Simulation summary

formula & symmetry & theory & net magnetic moment [μB per atom] \\
\hline
AsSc2Te3Y & P21/m & r2SCAN+rVV10 & 0.00 \\